Compound, Symmetry, System, Theory, Result
HfN₄SnZn₂, Pc, [010] axis strained uniaxially by +0.75%, PBE, largest N–ligand distance in the first coordination shell 2.105 Å; average transverse strain -0.232 %
AlGa₂N₃, Immm, [001] axis strained uniaxially by -0.5%, r²SCAN, largest N–ligand distance in the first coordination shell 2.114 Å; average transverse strain 0.101 %
ordered Sc₀.₅In₀.₅N, C2/m, +2.25% (001) biaxial strain, LDA, largest N–ligand distance in the first coordination shell 2.366 Å; out-of-plane strain normal to (001) -1.359 %
Hf₂N₅Ti₂Zr, Cm, -1.2% (010) biaxial strain, PBE, largest N–ligand distance in the first coordination shell 2.272 Å; out-of-plane strain normal to (010) 0.547 %
AlInN₃Sc, Cm, -2.4% (001) biaxial strain, PBEsol, largest N–ligand distance in the first coordination shell 2.169 Å; out-of-plane strain normal to (001) 2.578 %
ordered Sc₀.₈In₀.₂N, Immm, +0.75% (100) biaxial strain, PBEsol, largest N–ligand distance in the first coordination shell 2.326 Å; out-of-plane strain normal to (100) -0.363 %
Hf₂N₄NbV, C2/m, [010] axis strained uniaxially by +0.8%, PBEsol, largest N–ligand distance in the first coordination shell 2.243 Å; average transverse strain -0.224 %
B₃Ga₂N₃P₂, Cm, pressurized to 10 GPa, PBE, largest N–ligand distance in the first coordination shell 1.799 Å; volume change -5.013 %
Mo₂N₄NbZr, P2/m, -0.75% (001) biaxial strain, PBEsol, largest N–ligand distance in the first coordination shell 2.256 Å; out-of-plane strain normal to (001) 0.354 %
ordered Ta₀.₂Nb₀.₈N, Cm, [001] axis strained uniaxially by -3%, r²SCAN, largest N–ligand distance in the first coordination shell 2.252 Å; average transverse strain 0.694 %
B₃NP₂, Imm2, +1% (100) biaxial strain, PBEsol, largest N–ligand distance in the first coordination shell 1.730 Å; out-of-plane strain normal to (100) -0.254 %
ordered Ga₀.₅Al₀.₅N, Pmn2₁, -1.5% (100) biaxial strain, PBEsol, largest N–ligand distance in the first coordination shell 1.941 Å; out-of-plane strain normal to (100) 1.038 %
Hf₂N₈Ti₃Zr₃, P2/m, -4.5% (001) biaxial strain, PBEsol, largest N–ligand distance in the first coordination shell 2.339 Å; out-of-plane strain normal to (001) 1.806 %
GaN₄Sc₂Y, C2/m, [001] axis strained uniaxially by -1.2%, PBEsol, largest N–ligand distance in the first coordination shell 2.585 Å; average transverse strain 0.456 %
C₂N₃Nb₃Ta₂, Amm2, +2.4% (001) biaxial strain, r²SCAN, largest N–ligand distance in the first coordination shell 2.292 Å; out-of-plane strain normal to (001) -1.353 %
GaIn₅N₆, Pmm2, +3% (001) biaxial strain, PBE, largest N–ligand distance in the first coordination shell 2.217 Å; out-of-plane strain normal to (001) -3.939 %
GaAlNP, Pmm2, -1% uniaxial strain along [100], PBE, largest N–ligand distance in the first coordination shell 2.093 Å; average transverse strain 0.274 %
Sc5AlN6, C2/m, -0.5% uniaxial strain along [100], PBE, largest N–ligand distance in the first coordination shell 2.266 Å; average transverse strain 0.092 %
CN₅Nb₃Ta₃, Cm, +1.6% (001) biaxial strain, PBEsol, largest N–ligand distance in the first coordination shell 2.249 Å; out-of-plane strain normal to (001) -1.030 %
CN₄Ti₄V, Immm, +0.8% (001) biaxial strain, r²SCAN, largest N–ligand distance in the first coordination shell 2.153 Å; out-of-plane strain normal to (001) -0.463 %
HfN₃Zr₂, Cmcm, -3% (001) biaxial strain, PBEsol, largest N–ligand distance in the first coordination shell 2.296 Å; out-of-plane strain normal to (001) 1.252 %
LaN₄Y₃, Cmmm, -1% (001) biaxial strain, PBEsol, largest N–ligand distance in the first coordination shell 2.528 Å; out-of-plane strain normal to (001) 0.610 %
Zr2TaNb2N5, Imm2, -, r²SCAN, largest N–ligand distance in the first coordination shell 2.306 Å
GeN₄SiZn₂, P2₁, +1% (001) biaxial strain, LDA, largest N–ligand distance in the first coordination shell 2.034 Å; out-of-plane strain normal to (001) -0.688 %